Computed values

With transition-state theory on HSE06-D3(BJ)//r²SCAN+rVV10, we obtain for the reaction NH3(g) → NH2* + H* (dissociative adsorption; NH2 goes to the In atom and H to the P atom) at two bonded surface atoms (bare In and bare P) on bare InP(110) (1.47 nm² cell) (remark: r2SCAN+rVV10 missed its lab check on barriers) a log10 of the barrier-crossing rate in s⁻¹ per vacant site from the gas phase at 400 °C and 1 Torr of -4.3, a log10 of the barrier-crossing rate in s⁻¹ per vacant site from the gas phase at 550 °C and 1 Torr of -3.0, a log10 of the barrier-crossing rate in s⁻¹ per vacant site from the gas phase at 700 °C and 1 Torr of -2.1, a base-10 logarithm of the forward reaction rate constant (s⁻¹) from the adsorbed complex at 400 °C of -2.9, a base-10 logarithm of the forward reaction rate constant (s⁻¹) from the adsorbed complex at 550 °C of -0.1 and a base-10 logarithm of the forward reaction rate constant (s⁻¹) from the adsorbed complex at 700 °C of 1.8.
Calculations on the Pt_{i} defect in zinc-blende ZnSe with DFT-r2SCAN yield a Bader charge of the Pt atom in charge state +2 of -0.06 e, a Bader charge of the Pt atom in charge state +1 of -0.28 e and a Bader charge of the Pt atom in charge state 0 of -0.43 e.
Calculations on N substituting for Si, plus added H, near the SiO2/Si(001) interface in structural model 3 (0.8 Å into the amorphous SiO2 from interface 1) with DFT-HSE06 (remark: one site in one model; a metastable level; the passivant doesn't stay bonded at the defect; its depth differs with its charge; this method missed its lab check) yield a thermodynamic transition level ε(+2/+1) relative to the Si valence band maximum of 0.08 eV.
With RPBE//rev-vdW-DF2, we obtain for the elementary step H2* + F* ⟶ HF* + H* on F-precovered Ir(211) at 14.6 F per nm² (1.09 nm² cell) (remark: an adsorbed state may be short-lived; the layer rearranges into a lower form than its reference; the layer has a lower arrangement that the search missed; the layer rearranges into a higher form than its reference, and a lower one may exist) an activation energy of the reverse reaction from the separately adsorbed products of 2.18 eV.
With DFT-PBEsol, we obtain for the band of the symmetric P-H stretch of PH2 bonded to Si (one mode per cell) at the reacting site after the step PH3(g) → PH2* + H* (at the two atoms of one dimer (bare Si and bare Si)) on clean Si0.25Ge0.75(001)-2×1 (2.5 nm² cell) (remark: the product may have lower forms) an average length of the bonds undergoing the stretching vibration of 1.439 Å.
Calculations on a C atom (bonded to 2 H and 2 C; one of 2 alike) of intact adsorbed butanal on bare Co(0001) (coverage 1.19 per nm²) with PBEsol ΔSCF on r²SCAN+rVV10 geometries (remark: not checked against measurements; the hole is probably overscreened in this small cell; a charge-transfer final state, so the main line may lie higher) yield a core-level C 1s binding-energy shift (relative to C bonded to 2 H and 2 C in gaseous butanal, a mean over 2 such atoms, after adding the adsorbate-free surface's work function) of -1.04 eV.
With HSE06 + transition-state theory with a kT/h prefactor, we obtain for a Si dangling bond (backed by three O) near the interface of SiO2 on Si0.5Ge0.5(001) strained to Si (3.6 Å into the amorphous SiO2 from interface 2, total charge 0, reaction: Si-F + H2O → Si-OH + HF) (remark: one path at one site in one model; the products have a lower arrangement; not checked against measurements) a base-10 logarithm of the reverse rate constant (s⁻¹) including zero-point energy at 125 °C of 6.6 and a base-10 logarithm of the reverse rate constant (s⁻¹) including zero-point energy at 400 °C of 9.4.
Calculations on the reactant complex (RC) of the protolysis CuCl(g) + HBr(g) → CuBr(g) + HCl(g) (singlet) with ωB97X-D3(BJ) yield an entropy change from the isolated reactants at 298 K and 1 bar of -114.3 J/(mol K) and a Σq_Hirshfeld (atoms of reactant 1) of -0.22 e.
With HSE06 ΔSCF on r²SCAN geometries, we obtain for an O atom (neighbours In at 2.09 Å (which has 6 O), In at 2.12 Å (3 O), In at 2.17 Å (6 O); 3.52 Å from the defect) at an O vacancy with one H 2.7 Å away (charge -1; as H on metal; the missing O was bonded to 2 In and 2 Zn; the metals nearest to the vacant site are In at 1.7 Å, Zn at 1.9 Å, In at 2.0 Å, Zn at 2.7 Å and Ga at 3.6 Å) in amorphous In-Ga-Zn oxide (In:Ga:Zn = 5:1:6) (remark: not checked against measurements; a learned potential made the glass; it may ionize in a larger cell; metals trap two of the electrons, and in HSE06 such forms are almost never as stable as charge +1; without the cell's charged background, about 0.2 eV higher per unit of positive charge) an O 1s binding energy relative to the average for oxygen in the defect-free film of -1.17 eV.
With DD-PBE0 on HSE06 geometries, we obtain for Ca on Al's site next to Zn on Al's site in wurtzite AlN in P63mc (charge -1, spin 1/2, about Cs symmetry, nucleus: N with 3 Al at 1.84 to 1.86 Å and 1 Zn at 1.99 Å, 3.08 Å from the atom with the most spin, mean of 2 alike) an isotropic hyperfine parameter A_iso of ¹⁴N of 1.66 MHz, a ¹⁴N dipolar HFCC A_dip (A∥ = A_iso + 2A_dip) of 1.56 MHz, a ¹⁴N nuclear quadrupole coupling constant of 0.59 MHz and an integrated spin magnetization in the atom's Voronoi volume of 0.026 electrons.
Calculations on OH adsorbed on Mo(110) precovered with 1.1 PhMe per nm² (1.75 nm² cell) with rev-vdW-DF2 yield an adsorbate net charge from Bader charge analysis of -0.65 e, an adsorbate-induced work function change of -0.19 eV and a highest harmonic vibrational frequency of the adsorbate of 3621 cm^-1.
Calculations on the P_Si–H complex near the Si(001)/HfO2 interface (3.1 Å into the Si from interface 1, the upper (001) face of Si against HfO2) with DFT-r2SCAN (remark: one site in one model; its depth differs with its charge; not checked against measurements) yield a H binding energy for a Fermi level at the top of the Si valence band, measured from interstitial H lying 7.9 Å into the Si (positive means bound) of 1.78 eV, a binding energy Eb vs. H_i located 7.9 Å into the Si (EF at mid-gap of Si, positive = bound) of 1.78 eV and an Eb (relative to H_i at 7.9 Å depth in Si, EF = EC of Si, positive if bound) of 1.41 eV.
Calculations on an intermediate species in the vapor-phase ligand exchange of MoO2I2 with TiCl4 producing MoO2ClI and TiCl3I (singlet, with both the old and the new bonds) with ωB97X-D3(BJ) yield a Ti–I separation for the bond created by the reaction of 2.73 Å and a Ti-I MBO (bond formed on reaction) of 0.74.
With DFT-r2SCAN, we obtain for vacancy-mediated migration of La in trigonal diniobium nitride in P-31m (on Nb's site, paired with a vacancy of Nb, rich limits set by the pure elements or spontaneous vacancies, ignoring other compounds) (remark: this method missed its lab check; diffusion in real samples may be far faster) an activation energy of diffusion with equilibrium vacancies, Nb-rich of 5.69 eV and an activation energy of diffusion with equilibrium vacancies, N-rich of 4.11 eV.
With HSE06-D3(BJ)//r²SCAN+rVV10 with a CCSD(T) cluster correction, we obtain for the etch step (*O)2SiCl2 + HCl(g) → (*O)SiCl3 + *OH (HCl breaking the Si-O back bond; once the site has reacted with 1 HCl) on SiO2(101) surface in the α-cristobalite phase with a silanol number of 4.9 OH/nm² (single silanols) (1.63 nm² cell) (remark: r2SCAN+rVV10 missed its lab check on barriers) an Ea (from the adsorbed state) of 2.04 eV, a saddle-point energy relative to the separated-reactant asymptote of 1.61 eV and an energy barrier for the reverse reaction of 0.78 eV.
Calculations on a Br atom (bonded to Hf of the surface; accepting an H bond from O) of reacted SiBr4 (split into Br3Si (on Hf and O) and Br (on Hf)) on hydroxylated m-HfO2(-111) with terminal and bridging OH coverages of 2.3 and 2.3 nm⁻² (coverage 0.76 per nm²) with r²SCAN+rVV10 (remark: other products may be lower) yield a bond length between adsorbate Br and surface Hf of 2.72 Å, a H···A contact length of the accepted hydrogen bond (D = O) of 2.22 Å and a Δz above the uppermost heavy atom of the adsorbate-free surface of 1.0 Å.
With ωB97X-D3(BJ), we obtain for the gas-phase abstraction Ir(acac)3 + OH → Ir(CH3C(O)CHC(CH2)O)(acac)2 + H2O (acac: acetylacetonate) a first reactant's reacting C–H bond length of 1.10 Å, a Mayer bond order of the reacting C-H bond in the first reactant of 0.96, a Hirshfeld atomic charge on iridium in reactant 1 of 0.36 e and a net atomic charge on the first reactant's reaction-site C from Hirshfeld population analysis of -0.11 e.
Calculations on the reaction PH3(g) → PH2* + H* (dissociative adsorption; PH2 goes to the Ga atom and H to the Sb atom) at two bonded surface atoms (bare Ga and bare Sb) on clean GaAs (110) (1.35 nm² cell) with r²SCAN+rVV10 (remark: this method missed its lab check on barriers) yield an Ea from the adsorbed state of 1.47 eV, a ΔETS with reactants at infinite separation as reference of 0.66 eV and an activation energy for the back reaction of 0.58 eV.
Calculations on the reaction H(g) + CH3* → CH2* + H2(g) (abstraction by a radical) at a surface Si atom on 4H-SiC(0001) with all other sites capped by H (a neighbouring Si bears H, 0.98 nm² cell) with r²SCAN+rVV10 yield a net Bader charge of the reacting C atom at the saddle point of -0.84 e.
Calculations on an ordered monolayer of the carboxylic acid C9H18O2 (R-COOH → RCOO* + H*, R = octyl, H* on a surface anion) on adsorbate-free rutile-type TiO2(110) with optB88-vdW on rev-vdW-DF2 geometries (remark: not checked against measurements; sensitive to the slab's thickness; a small difference, which magnifies errors) yield a ΔE_rxn per additional molecule for a coverage change from 2.61 to 3.49 nm⁻² (exothermic if negative) of -2.5 eV.
With DFT-r2SCAN, we obtain for an O atom (bonded to 4 Ga; 3.88 Å from the defect) at interstitial H (charge -1; as a hydroxyl; nearest metals Ga at 2.4 Å, Ga at 2.6 Å, Ga at 2.8 Å, Ga at 2.8 Å and Ga at 2.9 Å) in amorphous Ga2O3 (a-Ga2O3) (remark: such values missed their lab check; a learned potential made the glass; metals trap two of the electrons) a C_Q (e²qQ/h) of ¹⁷O of 3.02 MHz and an EFG asymmetry parameter η of 0.50.
With DFT-r2SCAN, we obtain for a Ga atom (with a share of the trapped electrons; neighbours O at 1.90, 1.92 and 1.93 Å; nearest metal Ga at 2.54 Å; 1.48 Å from the defect) at an O vacancy (charge 0; the missing O was bonded to 2 Ga and 1 Zn; nearest metals Ga at 1.5 Å, Ga at 1.7 Å, Zn at 2.0 Å, Zn at 3.5 Å and Ga at 3.6 Å) in amorphous In-Ga-Zn oxide (In:Ga:Zn = 1:1:2) (remark: a learned potential made the glass) a number of s electrons gained within the atom's sphere on introducing the defect of 0.10.
Calculations on acetylacetone (enol) adsorbed on bare amorphous Al2O3 (coverage 0.90 per nm², intact) with HSE06-D3//r²SCAN+rVV10 (remark: not checked against measurements; one small patch, and a learned potential made the glass; at best metastable, as a reacted form is lower in r2SCAN+rVV10) yield an adsorption energy, negative when adsorption is favourable of -2.26 eV.
Calculations on the Zr_{Hf} defect in hexagonal hafnium diboride in P6/mmm with DFT-r2SCAN yield a QTAIM atomic charge q(Zr) of 1.64 e, a magnetic moment on the Zr atom of 0 μ_B, a relaxation volume of 1.2 Å^3, a shortest Zr-B interatomic distance of 2.52 Å and a shortest Zr-Hf interatomic distance of 3.14 Å.
With HSE06 on r²SCAN+rVV10 geometries, we obtain for non-polar orthorhombic (Pbcn) HfO2 with La on 12.5% of the cation sites and compensating vacancies on 3.12% of the O sites, with the dopants filling adjacent cation planes in turn, normal to the polar phase's c axis (stress-free, Hf28La4O62 cell) (remark: not checked against measurements; the polar phase is strongly distorted) a top of the occupied states relative to that of the polar Pca2_1 phase, anion-aligned of -0.26 eV and an E_CBM − E_CBM(polar Pca21 phase), aligned at the anions of -0.56 eV.
Calculations on an O atom (bonded to 1 In and 2 Ga; 3.20 Å from the defect) at an O vacancy holding one H (charge +1; as H on metal; the missing O was bonded to 1 In and 2 Ga; nearest metals Ga at 1.6 Å, Ga at 2.0 Å, In at 2.5 Å, Ga at 3.3 Å and Ga at 3.6 Å) in amorphous InGaO_x (In/Ga = 1/5) with HSE06 on r²SCAN geometries (remark: such values missed their lab check; a learned potential made the glass) yield a C_Q (e²qQ/h) of ¹⁷O of 4.39 MHz.
Calculations on the reaction I(g) → I(surface) on I/Ru(0001) with 11.9 I atoms nm⁻² adsorbed on the originally clean surface (0.76 nm² cell) with rev-vdW-DF2//r²SCAN+rVV10 (remark: r2SCAN+rVV10 missed its lab check; a rebuilt layer, which a real surface needn't reach) yield a mean energy change of the reaction on going from zero to this coverage of -2.22 eV.
With HSE06 ΔSCF on r²SCAN geometries, we obtain for the nearest metal to an H on metal at interstitial H (charge -1) in amorphous In-Ga-Zn oxide (In:Ga:Zn = 3:1:1) (remark: not checked against measurements; a learned potential made the glass; without the cell's charged background, about 0.2 eV higher per unit of positive charge; some sites aren't minima in HSE06; some sites include a lasting rearrangement of the glass; most sites probably have a lower form) an In 3d BE shift vs. the defect-free film's In mean (average of 18 In sites) of -0.19 eV, a minimum In 3d core-level shift (CLS) across 18 In sites, referenced to the mean In binding energy in the defect-free film of -0.49 eV, an In 3d core-level shift (CLS) from the mean In 3d BE of the defect-free film, maximum across the 18 sites that are In of 0.14 eV, a site-averaged indium 3d core-electron binding energy shift (ΔCEBE) for the 4 sites bonded to 4 oxygen and 1 hydrogen atoms, relative to the indium mean in the defect-free film of -0.08 eV and a site-averaged indium 3d core-electron binding energy shift (ΔCEBE) for the 14 sites bonded to 5 oxygen and 1 hydrogen atoms, relative to the indium mean in the defect-free film of -0.22 eV.
Calculations on intact adsorbed hexafluoroacetylacetone (enol) on pristine Al(111) (coverage 0.91 per nm²) with r²SCAN on r²SCAN+rVV10 geometries yield a Φ_(surface+adsorbate) of 4.47 eV.
With rev-vdW-DF2, we obtain for a single Zr atom adsorbed on a suspended 2H-MoSe2 monolayer (remark: the same atoms are lower as another defect; not checked against measurements) a neutral defect formation energy (hcp zirconium reference) of 3.75 eV.
Calculations on an In atom (with a share of the trapped electrons; neighbours O at 2.14, 2.19 and 2.22 Å; nearest metal In at 2.86 Å; 1.79 Å from the defect) at an O vacancy (charge 0; the missing O was bonded to 3 In and 1 Zn; nearest metals In at 1.8 Å, In at 2.0 Å, Zn at 2.5 Å, In at 2.7 Å and In at 3.5 Å) in amorphous InZnO_x (In/Zn = 1/3) with LAK ΔSCF on r²SCAN geometries (remark: not checked against measurements; a learned potential made the glass; it may ionize in a larger cell) yield an In 3d binding energy relative to the average for indium in the defect-free film of -0.50 eV.
Calculations on V_O defect in amorphous In-Si oxide, In/Si = 5/1 (mean over sites) with HSE06 (relaxed in HSE06) + transition-state theory with r²SCAN prefactors (remark: a learned potential made the glass; not checked against measurements) yield a lg(k/s⁻¹) of lowest-barrier vacancy hopping at 100 °C in charge state +2 of 3.6, a lg(k/s⁻¹) of lowest-barrier vacancy hopping at 250 °C in charge state +2 of 6.3 and a lg(k/s⁻¹) of lowest-barrier vacancy hopping at 400 °C in charge state +2 of 7.8.